{"formula": "Sn2Ge2TeSe3", "case": "atomically thin sheet", "xc": "MACE-MPA-0 (machine-learned potential)", "E_mix (reference: SnGeSe2 and SnGeTe2 sheets of the same type) [meV/atom]": 23.42}
{"formula": "SnGeTeSe", "case": "atomically thin sheet", "xc": "PBEsol", "E_mix (reference: SnGeSe2 and SnGeTe2 sheets of the same type) [meV/atom]": 12.51}